Computed values

When Ca<sub>5</sub>Pd<sub>6</sub>Sn<sub>6</sub> (Im-3m) is calculated with r2SCAN, the orbital-resolved DOS at E<sub>F</sub> for Ca 3d (eV⁻¹ per Ca atom) is 0.24, the orbital-resolved DOS at E<sub>F</sub> for Pd 4d (eV⁻¹ per Pd atom) is 0.18, the orbital-resolved DOS at E<sub>F</sub> for Sn 5s (eV⁻¹ per Sn atom) is 0.020 and the orbital-resolved DOS at E<sub>F</sub> for Sn 5p (eV⁻¹ per Sn atom) is 0.39.

When SrIrIn<sub>5</sub> (P4/mmm) is calculated with r2SCAN, the orbital-resolved DOS at E<sub>F</sub> for Sr 4d (eV⁻¹ per Sr atom) is 0.34, the orbital-resolved DOS at E<sub>F</sub> for Ir 5d (eV⁻¹ per Ir atom) is 0.33, the orbital-resolved DOS at E<sub>F</sub> for In 5s (eV⁻¹ per In atom) is 0.036 and the orbital-resolved DOS at E<sub>F</sub> for In 5p (eV⁻¹ per In atom) is 0.23.

When AuIn<sub>2</sub>Ga (R3m) is calculated with r2SCAN, the orbital-resolved DOS at E<sub>F</sub> for Au 5d (eV⁻¹ per Au atom) is 0.068, the orbital-resolved DOS at E<sub>F</sub> for In 5s (eV⁻¹ per In atom) is 0.078, the orbital-resolved DOS at E<sub>F</sub> for In 5p (eV⁻¹ per In atom) is 0.31, the orbital-resolved DOS at E<sub>F</sub> for Ga 4s (eV⁻¹ per Ga atom) is 0.092 and the orbital-resolved DOS at E<sub>F</sub> for Ga 4p (eV⁻¹ per Ga atom) is 0.31.

When Nb<sub>2</sub>RuB<sub>2</sub> (P4/mnc) is calculated with r2SCAN, the orbital-resolved DOS at E<sub>F</sub> for Nb 4d (eV⁻¹ per Nb atom) is 0.78, the orbital-resolved DOS at E<sub>F</sub> for Ru 4d (eV⁻¹ per Ru atom) is 0.81 and the orbital-resolved DOS at E<sub>F</sub> for B 2p (eV⁻¹ per B atom) is 0.10.

When Mg<sub>2</sub>ZnAl (Pmmm) is calculated with r2SCAN, the orbital-resolved DOS at E<sub>F</sub> for Zn 3d (eV⁻¹ per Zn atom) is 0.007 and the orbital-resolved DOS at E<sub>F</sub> for Al 3p (eV⁻¹ per Al atom) is 0.42.

When Mg<sub>3</sub>RhAg<sub>2</sub> (P-3m1) is calculated with r2SCAN, the orbital-resolved DOS at E<sub>F</sub> for Rh 4d (eV⁻¹ per Rh atom) is 0.41 and the orbital-resolved DOS at E<sub>F</sub> for Ag 4d (eV⁻¹ per Ag atom) is 0.028.

When Rh<sub>3</sub>Se<sub>8</sub> (R-3) is calculated with r2SCAN, the orbital-resolved DOS at E<sub>F</sub> for Rh 4d (eV⁻¹ per Rh atom) is 0.47 and the orbital-resolved DOS at E<sub>F</sub> for Se 4p (eV⁻¹ per Se atom) is 0.16.

When Ca3Cu2Al3 (Pnma) is calculated with r2SCAN, the orbital-resolved DOS at E<sub>F</sub> for Ca 3d (eV⁻¹ per Ca atom) is 0.47, the orbital-resolved DOS at E<sub>F</sub> for Cu 3d (eV⁻¹ per Cu atom) is 0.10 and the orbital-resolved DOS at E<sub>F</sub> for Al 3p (eV⁻¹ per Al atom) is 0.74.

When V<sub>3</sub>Ni<sub>4</sub>As<sub>4</sub> (Pm) is calculated with r2SCAN, the orbital-resolved DOS at E<sub>F</sub> for V 3d (eV⁻¹ per V atom) is 0.86, the orbital-resolved DOS at E<sub>F</sub> for Ni 3d (eV⁻¹ per Ni atom) is 0.39, the orbital-resolved DOS at E<sub>F</sub> for As 4s (eV⁻¹ per As atom) is 0.012 and the orbital-resolved DOS at E<sub>F</sub> for As 4p (eV⁻¹ per As atom) is 0.16.

When Ca<sub>5</sub>Mg<sub>3</sub> (Cmmm) is calculated with r2SCAN, the orbital-resolved DOS at E<sub>F</sub> for Ca 3d (eV⁻¹ per Ca atom) is 0.91.

We ran r2SCAN+rVV10 on TiVSe4 (C2/m) and found that its orbital-resolved DOS at E<sub>F</sub> for Ti 3d (eV⁻¹ per Ti atom) is 0.20, its orbital-resolved DOS at E<sub>F</sub> for V 3d (eV⁻¹ per V atom) is 0.61 and its orbital-resolved DOS at E<sub>F</sub> for Se 4p (eV⁻¹ per Se atom) is 0.19.

When FeNi<sub>14</sub>Zn (Amm2) is calculated with r2SCAN, the orbital-resolved DOS at E<sub>F</sub> for Fe 3d (eV⁻¹ per Fe atom) is 0.68, the orbital-resolved DOS at E<sub>F</sub> for Ni 3d (eV⁻¹ per Ni atom) is 1.04 and the orbital-resolved DOS at E<sub>F</sub> for Zn 3d (eV⁻¹ per Zn atom) is 0.016.

We ran r2SCAN on Ni<sub>8</sub>AlGe<sub>2</sub> (C2/m) and found that its orbital-resolved DOS at E<sub>F</sub> for Ni 3d (eV⁻¹ per Ni atom) is 0.81, its orbital-resolved DOS at E<sub>F</sub> for Al 3p (eV⁻¹ per Al atom) is 0.23, its orbital-resolved DOS at E<sub>F</sub> for Ge 4s (eV⁻¹ per Ge atom) is 0.091 and its orbital-resolved DOS at E<sub>F</sub> for Ge 4p (eV⁻¹ per Ge atom) is 0.30.

When La<sub>2</sub>Ni<sub>2</sub>In (Pbam) is calculated with r2SCAN, the orbital-resolved DOS at E<sub>F</sub> for La 5d (eV⁻¹ per La atom) is 0.59, the orbital-resolved DOS at E<sub>F</sub> for La 4f (eV⁻¹ per La atom) is 0.078, the orbital-resolved DOS at E<sub>F</sub> for Ni 3d (eV⁻¹ per Ni atom) is 0.37, the orbital-resolved DOS at E<sub>F</sub> for In 5s (eV⁻¹ per In atom) is 0.036 and the orbital-resolved DOS at E<sub>F</sub> for In 5p (eV⁻¹ per In atom) is 0.56.

We ran r2SCAN on Pd<sub>2</sub>Pt<sub>9</sub>Zn (P4/mmm) and found that its orbital-resolved DOS at E<sub>F</sub> for Pd 4d (eV⁻¹ per Pd atom) is 1.56, its orbital-resolved DOS at E<sub>F</sub> for Pt 5d (eV⁻¹ per Pt atom) is 1.29 and its orbital-resolved DOS at E<sub>F</sub> for Zn 3d (eV⁻¹ per Zn atom) is 0.011.

When Y<sub>3</sub>SbSe<sub>2</sub> (Immm) is calculated with r2SCAN+rVV10, the orbital-resolved DOS at E<sub>F</sub> for Y 4d (eV⁻¹ per Y atom) is 0.70, the orbital-resolved DOS at E<sub>F</sub> for Sb 5s (eV⁻¹ per Sb atom) is 0.006, the orbital-resolved DOS at E<sub>F</sub> for Sb 5p (eV⁻¹ per Sb atom) is 0.11 and the orbital-resolved DOS at E<sub>F</sub> for Se 4p (eV⁻¹ per Se atom) is 0.068.

When Er<sub>2</sub>NiAs<sub>2</sub> (P6<sub>3</sub>/mmc) is calculated with r2SCAN, the orbital-resolved DOS at E<sub>F</sub> for Er 5d (eV⁻¹ per Er atom) is 0.31, the orbital-resolved DOS at E<sub>F</sub> for Ni 3d (eV⁻¹ per Ni atom) is 0.23, the orbital-resolved DOS at E<sub>F</sub> for As 4s (eV⁻¹ per As atom) is 0.001 and the orbital-resolved DOS at E<sub>F</sub> for As 4p (eV⁻¹ per As atom) is 0.068.

We ran r2SCAN on Mg<sub>2</sub>PtAu<sub>4</sub> (I4/mmm) and found that its orbital-resolved DOS at E<sub>F</sub> for Pt 5d (eV⁻¹ per Pt atom) is 0.16 and its orbital-resolved DOS at E<sub>F</sub> for Au 5d (eV⁻¹ per Au atom) is 0.068.

We ran r2SCAN on La<sub>2</sub>NiPt<sub>3</sub>Zn<sub>4</sub> (P-4m2) and found that its orbital-resolved DOS at E<sub>F</sub> for La 5d (eV⁻¹ per La atom) is 0.71, its orbital-resolved DOS at E<sub>F</sub> for La 4f (eV⁻¹ per La atom) is 0.091, its orbital-resolved DOS at E<sub>F</sub> for Ni 3d (eV⁻¹ per Ni atom) is 0.35, its orbital-resolved DOS at E<sub>F</sub> for Pt 5d (eV⁻¹ per Pt atom) is 0.18 and its orbital-resolved DOS at E<sub>F</sub> for Zn 3d (eV⁻¹ per Zn atom) is 0.009.

When SrRuIrSi<sub>2</sub> (I-4m2) is calculated with r2SCAN, the orbital-resolved DOS at E<sub>F</sub> for Sr 4d (eV⁻¹ per Sr atom) is 0.38, the orbital-resolved DOS at E<sub>F</sub> for Ru 4d (eV⁻¹ per Ru atom) is 0.59, the orbital-resolved DOS at E<sub>F</sub> for Ir 5d (eV⁻¹ per Ir atom) is 0.27 and the orbital-resolved DOS at E<sub>F</sub> for Si 3p (eV⁻¹ per Si atom) is 0.25.

When BiSc<sub>6</sub>Se<sub>3</sub>S<sub>2</sub> (C2/m) is calculated with r2SCAN, the orbital-resolved DOS at E<sub>F</sub> for Bi 6s (eV⁻¹ per Bi atom) is 0.004, the orbital-resolved DOS at E<sub>F</sub> for Bi 6p (eV⁻¹ per Bi atom) is 0.099, the orbital-resolved DOS at E<sub>F</sub> for Sc 3d (eV⁻¹ per Sc atom) is 0.81, the orbital-resolved DOS at E<sub>F</sub> for Se 4p (eV⁻¹ per Se atom) is 0.054 and the orbital-resolved DOS at E<sub>F</sub> for S 3p (eV⁻¹ per S atom) is 0.034.

We ran r2SCAN on TiIr<sub>6</sub>Zn<sub>5</sub> (Immm) and found that its orbital-resolved DOS at E<sub>F</sub> for Ti 3d (eV⁻¹ per Ti atom) is 0.30, its orbital-resolved DOS at E<sub>F</sub> for Ir 5d (eV⁻¹ per Ir atom) is 0.46 and its orbital-resolved DOS at E<sub>F</sub> for Zn 3d (eV⁻¹ per Zn atom) is 0.026.

When DyZn2 (Imma) is calculated with r2SCAN, the orbital-resolved DOS at E<sub>F</sub> for Dy 5d (eV⁻¹ per Dy atom) is 1.05 and the orbital-resolved DOS at E<sub>F</sub> for Zn 3d (eV⁻¹ per Zn atom) is 0.012.

When Zr<sub>2</sub>V<sub>4</sub>Ga<sub>3</sub>N<sub>3</sub> (C2/c) is calculated with r2SCAN, the orbital-resolved DOS at E<sub>F</sub> for Zr 4d (eV⁻¹ per Zr atom) is 0.34, the orbital-resolved DOS at E<sub>F</sub> for V 3d (eV⁻¹ per V atom) is 0.99, the orbital-resolved DOS at E<sub>F</sub> for Ga 4s (eV⁻¹ per Ga atom) is 0.021, the orbital-resolved DOS at E<sub>F</sub> for Ga 4p (eV⁻¹ per Ga atom) is 0.089 and the orbital-resolved DOS at E<sub>F</sub> for N 2p (eV⁻¹ per N atom) is 0.089.